First-principles data

Task: estimate the transition-state theory with Eckart tunneling on CCSD(T)//ωB97X-D3(BJ) result for the gas-phase abstraction SiH(CH3)3 + OH → Si(CH3)3 + H2O (remark: this method's rates of abstraction were about tenfold off measurements; overstated, as the saddle lies below the reactants).
Answer: common logarithm of the high-pressure limiting rate coefficient in cm³ molecule⁻¹ s⁻¹ at 100 °C -10.8, common logarithm of the high-pressure limiting rate coefficient in cm³ molecule⁻¹ s⁻¹ at 200 °C -10.9, common logarithm of the high-pressure limiting rate coefficient in cm³ molecule⁻¹ s⁻¹ at 300 °C -10.9 and common logarithm of the high-pressure limiting rate coefficient in cm³ molecule⁻¹ s⁻¹ at 400 °C -10.9

Task: estimate the harmonic transition-state theory on r2SCAN+rVV10//rev-vdW-DF2 result for hydrogen transfer from SiH3* to the Sc/Si-terminated ScSi(010) surface (c < a < b axis convention) to give SiH2* and H* (remark: the same calculation in rev-vdW-DF2 missed its lab check on barriers).
Answer: log10 of the forward rate coefficient in s⁻¹ at 200 °C 10.5, log10 of the forward rate coefficient in s⁻¹ at 300 °C 10.8 and log10 of the forward rate coefficient in s⁻¹ at 400 °C 11.0

Q: What does r²SCAN give for the Σ5 (001) twist grain boundary in fcc Ir?
A: The distance from the centre of the largest interstitial void to the nearest atomic nucleus is 2.02 angstrom.

Q: What does r2SCAN+rVV10 give for an N atom (in C4H12NSi; bonded to 2 C and Si, and to Hf of the surface) of the adsorbed product of the step O-H* + SiMe2(NMe2)2 → O-SiMe2(NMe2)* + HNMe2 on hydroxylated (-111) surface of monoclinic HfO2 with 2.3 terminal and 2.3 bridging OH groups per nm² (coverage 0.76 per nm²) (remark: the product may have lower forms)?
A: The min. N-C bond distance is 1.48 angstrom, the maximum bond distance r_max(N–C) is 1.49 angstrom, the d(N–Si) is 1.82 angstrom, the N–Hf bond length to the surface is 2.59 angstrom and the vertical distance above the highest heavy atom of the adsorbate-free surface is 0.8 angstrom.

Task: estimate the LAK result for oxygen vacancy in TiN(001)/a-HfO2/TiN(001) stack with 5.2 extra O atoms per nm² (2.1 Å from the electrode's outer plane at interface 1, at a site bonded to 1 Hf + 1 Ti, 8.6×10¹³ per cm²) (remark: one site in one model; not checked against measurements).
Answer: defect formation energy at the electrode Fermi level, referenced to O2 molecules 3.88 eV, scavenging energy of this site's O into the electrode onto an inner N site, the displaced N moving towards or into the interface (negative if favorable) 4.50 eV and relocation energy of oxygen from this site to the nearest interface (negative if favorable) 2.08 eV

Task: estimate the vdW-DF2 result for aniline adsorbed on bare Rh(111) (coverage 1.01 per nm², intact) (remark: the same calculation in r2SCAN+rVV10 missed its lab check).
Answer: adsorption energy, defined as E(adsorbate/surface) − E(surface) − E(free adsorbate) -1.01 eV

Task: estimate the transition-state theory with Eckart tunneling on CCSD(T)//ωB97X-D3(BJ) result for the gas-phase ligand exchange AlCl3 + SiH(CH3)3 → AlHCl2 + SiCl(CH3)3 (remark: not checked against measurements).
Answer: common logarithm of the high-pressure limiting rate coefficient in cm³ molecule⁻¹ s⁻¹ at 100 °C -21.5, common logarithm of the high-pressure limiting rate coefficient in cm³ molecule⁻¹ s⁻¹ at 200 °C -20.0, common logarithm of the high-pressure limiting rate coefficient in cm³ molecule⁻¹ s⁻¹ at 300 °C -19.0 and common logarithm of the high-pressure limiting rate coefficient in cm³ molecule⁻¹ s⁻¹ at 400 °C -18.3

Q: What does GGA-PBEsol give for polar orthorhombic (Pca21) HfO2 with Ba on 3.12% of the cation sites and compensating vacancies on 1.56% of the O sites ((111) film at -1% biaxial strain, one quasi-random Hf31BaO63 cell, lowest unconstrained path found for polarization reversal in 32 formula units) (remark: not checked against measurements)?
A: The ferroelectric switching barrier is 36.7 meV per formula unit.

Task: estimate the r²SCAN result for the oxygen interstitial (O_i) in Al7BN8 (space group Cm) (an ordered alloy).
Answer: O–Al nearest-neighbour bond length for charge -2 1.95 angstrom

Q: What does rev-vdW-DF2 give for AlBr3* ⟶ AlBr2* + Br* at the Al-terminated (110) facet of γ-phase TiAl?
A: The breaking Al-Br bond distance at the TS is 3.06 angstrom, the magnitude of the imaginary frequency at the transition state in the rigid-slab approximation is 46 cm-1, the transition-state net Bader charge of the adsorbate is -1.44 e and the zero-point energy contribution to the forward activation barrier is -0.01 eV.

Task: estimate the r2SCAN+rVV10 result for Sb adatom on free-standing 1H-MoSe2 monolayer with a MoSe_6 vacancy, one Mo removed with all six nearest Se (remark: this method missed its lab check; the empty opening is metastable).
Answer: E_bind at the most favourable binding site, free-atom reference, positive when bound 6.28 eV, adsorption energy at the most stable site relative to bulk Sb, negative if more stable than the bulk -3.49 eV and most favorable site energy, adatom on the perfect sheet as reference -5.99 eV

Q: What does non-spin-polarized r2SCAN+rVV10//rev-vdW-DF2 in VASP give for the SiClCH3* → SiCH3* + Cl* reaction on CoSi(100) (remark: the same calculation in rev-vdW-DF2 missed its lab check; these minima needn't be the lowest)?
A: The ΔE‡_fwd relative to the local minimum adjoining the TS on the reactant side is 0.044 eV and the activation energy for the back reaction from the local minimum just after the saddle point is 0.080 eV.

Task: estimate the transition-state theory on rev-vdW-DF2//r2SCAN+rVV10 result for the reaction O-[C4H12NSi]* + RuCp2 → O-Ru(C5H5)* + [C4H12NSi]C5H5 (RuCp2 = bis(cyclopentadienyl)ruthenium) at a full inhibitor layer of bis(dimethylamino)dimethylsilane (bound by SiMe2(NMe2)2 + H* → SiC4H12N* + C2H7N; 2.1 per nm²) on amorphous SiO2 with 4.1 OH/nm² (1.45 nm² cell, gas at 10 Pa) (remark: not checked against measurements; a higher saddle may lie on the way; from a constrained structure, not a true saddle; one patch of a glass that a learned potential made; the slab has a lower form; with estimated vibrations).
Answer: common logarithm of the net per-site reaction rate in s⁻¹ at 150 °C, competition from other reactions ignored -43.4, common logarithm of the net per-site reaction rate in s⁻¹ at 250 °C, competition from other reactions ignored -35.3 and common logarithm of the net per-site reaction rate in s⁻¹ at 350 °C, competition from other reactions ignored -29.7

Q: What does r²SCAN give for a Zn atom (bonded to 4 O; 2.38 Å from the defect) at interstitial H (charge +1; as a hydroxyl; nearest metals Zn at 2.4 Å, Zn at 2.4 Å, In at 2.6 Å, Zn at 2.8 Å and Zn at 2.9 Å) in amorphous mixed oxide of indium, gallium and zinc in the atomic proportions 3:1:1 (remark: not checked against measurements; a learned potential made the glass; without the cell's charged background, about 0.2 eV higher per unit of positive charge; with the core hole its sign may differ)?
A: The initial-state Zn 1s binding energy relative to the average for zinc in the defect-free film is 0.34 eV and the initial-state Zn 1s core-level binding energy shift relative to the same atom in the defect-free structure is 0.24 eV.

Q: What does HSE give for the nickel interstitial (Ni_i) in hexagonal gallium mononitride (net spin 1 μB at charge +1 and 0 μB at charge 0) (remark: such values missed their lab check)?
A: The full width at half maximum of the emission band at 0 K for hole capture at charge 0 is 0.35 eV.

Q: What does r²SCAN give for an O atom (bonded to 1 In and 3 Zn; 3.92 Å from the defect) at an O vacancy holding two H (charge +2; as one H on metal and a hydroxyl; the missing O was bonded to 4 Zn; nearest metals Zn at 2.0 Å, Zn at 2.3 Å, Zn at 2.3 Å, Zn at 2.3 Å and Zn at 3.5 Å) in amorphous mixed oxide of indium, gallium and zinc in the atomic proportions 1:1:4 (remark: not checked against measurements; a learned potential made the glass; without the cell's charged background, about 0.2 eV higher per unit of positive charge; with the core hole its sign may differ)?
A: The initial-state O 1s binding energy relative to the average for oxygen in the defect-free film is -0.21 eV and the initial-state O 1s core-level binding energy shift relative to the same atom in the defect-free structure is -0.07 eV.

Task: estimate the rev-vdW-DF2 result for an adlayer of acac on Cu(111) (0.9 nm² cell, acac: acetylacetonate).
Answer: work function at a coverage of 1.1 per nm² 3.99 eV, average Bader charge per adsorbate at a coverage of 1.1 nm⁻² -0.70 e, work function at a coverage of 2.2 per nm² 3.31 eV, average Bader charge per adsorbate at a coverage of 2.2 nm⁻² -0.73 e, work function at a coverage of 3.3 per nm² 3.10 eV and average Bader charge per adsorbate at a coverage of 3.3 nm⁻² -0.73 e

Q: What does scalar-relativistic r2SCAN give for an isolated pair of neutral Ar and Pb atoms (lowest electronic state found, spin-unrestricted)?
A: The expectation value of S² at a separation of 0.3 Å is 0.00, the expectation value of S² at a separation of 0.35 Å is 0.00, the expectation value of S² at a separation of 0.4 Å is 0.00, the expectation value of S² at a separation of 0.45 Å is 0.00, the expectation value of S² at a separation of 0.5 Å is 6.01 and the expectation value of S² at a separation of 0.6 Å is 6.00.

Task: estimate the DFT-LDA result for Sr4Ti3O10 in the Ruddlesden-Popper structure ((001) film clamped to the lattice of SrVO3, space group Cmce, the ideal Ruddlesden-Popper cell's axes a ≤ b) (remark: the same calculation in PBEsol on the r2SCAN+rVV10 structure missed its lab check).
Answer: optical dielectric constant along the a axis 5.82, relative permittivity at optical frequencies for E ∥ b 5.82 and clamped-ion dielectric constant in the c direction 5.48

Q: What does GGA-PBEsol give for Cu2CaGe2 (space group I4/mmm) (r2SCAN structure)?
A: The mean Fermi velocity vF is 8.94 ×10⁵ m/s.

Q: What does r²SCAN give for the Σ43 (761)[-111] symmetric tilt grain boundary in fcc Al (remark: not checked against measurements)?
A: The separation energy per unit area with respect to the crystal's relaxed free surfaces is 1.74 J/m2 and the energy per unit area to cleave the defect-free crystal along the boundary planes is 2.25 J/m2.

Q: What does r2SCAN ΔSCF on r2SCAN+rVV10 geometries give for an I atom (bonded to Hf, and to Ti of the surface; one of 4 alike) of intact adsorbed HfI4 on bare C54-TiSi2(001) (coverage 0.64 per nm²) (remark: its lab check passed, but had no case like this; the thin slab distorts; the surface is metastable, as it has a lower form)?
A: The iodine 3d5/2 electron binding energy below the Fermi level after calibration against a single experimental peak is 619.72 eV.

Task: estimate the PBEsol on rescaled r2SCAN geometries result for a free-standing 1.19 nm thick (111) film of W (space group Im-3m) (13 atomic layers, 300 K, current along [10-1]) (remark: not checked against measurements).
Answer: width-normalized ballistic conductance at ΔEF = -0.2 eV 8.94 G₀/nm, width-normalized ballistic conductance at ΔEF = -0.1 eV 7.34 G₀/nm, width-normalized ballistic conductance at ΔEF = +0.1 eV 7.20 G₀/nm and width-normalized ballistic conductance at ΔEF = +0.2 eV 6.08 G₀/nm

Task: estimate the HSE result for polar orthorhombic (Pca21) ZrO2 with Ni on 6.25% of the cation sites and compensating vacancies on 3.12% of the O sites (stress-free, one quasi-random Zr30Ni2O62 cell).
Answer: orientationally averaged static dielectric constant, clamped cell 25.7, static k value along the long a-axis at fixed strain 20.5, clamped static relative permittivity along b 25.7 and static dielectric tensor component ε33 at fixed strain, with 3 along the polar axis c 31.1

Task: estimate the r²SCAN result for a Zn atom (bonded to 4 O; 3.73 Å from the defect) at interstitial H (charge +1; as a hydroxyl; nearest metals Zn at 2.4 Å, Zn at 2.5 Å, In at 2.8 Å, Ga at 3.0 Å and In at 3.1 Å) in amorphous mixed oxide of indium, gallium and zinc in the atomic proportions 2:1:2 (remark: not checked against measurements; a learned potential made the glass; without the cell's charged background, about 0.2 eV higher per unit of positive charge; with the core hole its sign may differ).
Answer: initial-state Zn 1s binding energy relative to the average for zinc in the defect-free film 0.32 eV and initial-state Zn 1s core-level binding energy shift relative to the same atom in the defect-free structure 0.04 eV

Task: estimate the HSE06 (partly with r2SCAN force constants) + T-matrix and Boltzmann transport result for niobium replacing aluminum (NbAl) in alpha-aluminium oxide (space group R-3c) (charge -1, 3 unpaired electrons, no free-carrier scattering, averaged over directions) (remark: the same calculation in r2SCAN missed its lab check on dopants that give free carriers; the defect's scattering is probably a little low; leaves out scattering by the defect's spin or reorientation).
Answer: defect concentration giving ΔκL/κL,0 = −10% at 300 K 2.3e+19 cm⁻³ and defect concentration giving ΔκL/κL,0 = −50% at 300 K 4e+20 cm⁻³

Q: What does a mean-field microkinetic model on rev-vdW-DF2 (worse than guessing on published processes) give for thermally driven molybdenum ALD on (110)-oriented Mo with (η5-C5H5)2MoH2, O3 and H2 pulsed in that order (doses: 10 Pa for 2 s then 100 Pa for 10 s then 100 Pa for 10 s, with 5 s purges) (remark: this model missed its lab check; the model has no sink for the precursor's carbon, so any that stays limits growth; saturation is unsure, as dense layers rebuild the surface; no growth of Mo, with solid MoO2 favoured; that may be false, as this functional puts deposition too far uphill)?
A: The net Mo gain per ALD cycle at a substrate temperature of 100 °C is 0.00 atoms/nm².

Task: estimate the r²SCAN result for NiSi (space group Pnma) (MnP-type structure, axes b < a < c, in biaxial tension in (010), equal strains in the plane, free along its normal).
Answer: ε⊥ at biaxial strain ε∥ = 4% -6.5 %, ε⊥ at biaxial strain ε∥ = 6% -9.8 %, ε⊥ at biaxial strain ε∥ = 8% -13.0 %, ε⊥ at biaxial strain ε∥ = 10% -15.4 %, ε⊥ at biaxial strain ε∥ = 12% -17.3 % and ε⊥ at biaxial strain ε∥ = 14% -18.9 %

Q: What does transition-state theory with Eckart tunneling on PW6B95-D3(BJ)//ωB97X-D3(BJ) give for the gas-phase ligand exchange Ru(C2H5)Cp(CO)2 + SiCl4 → RuCpCl(CO)2 + SiCl3CH2CH3 (remark: not checked against measurements; part of the path wasn't followed, so the barrier may be higher)?
A: The common logarithm of the high-pressure limiting rate coefficient in cm³ molecule⁻¹ s⁻¹ at 100 °C is -34.3, the common logarithm of the high-pressure limiting rate coefficient in cm³ molecule⁻¹ s⁻¹ at 200 °C is -30.3, the common logarithm of the high-pressure limiting rate coefficient in cm³ molecule⁻¹ s⁻¹ at 300 °C is -27.7 and the common logarithm of the high-pressure limiting rate coefficient in cm³ molecule⁻¹ s⁻¹ at 400 °C is -25.9.

Q: What does r2SCAN with semicore states give for an O atom (bonded to 1 In and 3 Zn at 1.99 to 2.38 Å) in amorphous In-Zn oxide (In:Zn = 1:3) (defect-free, quenched sample 2) (remark: such values missed their lab check; a learned potential made the glass)?
A: The ¹⁷O QCC (C_Q) is 1.62 MHz.

Q: What does r2SCAN ΔSCF give for a Zn atom (neighbours O at 1.86, 1.92 and 1.93 Å; nearest metal Zn at 3.06 Å) in low-density amorphous InGaZnO4 (5.24 g/cm³) (defect-free, quenched sample 1) (remark: not checked against measurements; a learned potential made the glass)?
A: The core-electron binding energy shift ΔCEBE of Zn 2p from the Zn mean in the defect-free film is 0.63 eV.

Task: estimate the r²SCAN result for an SnS-type monolayer of SnTe (relaxed from a polar start) (remark: not checked against measurements).
Answer: vacuum-aligned VBM (upper-side vacuum) -4.288 eV and EC − E_vac,top -3.259 eV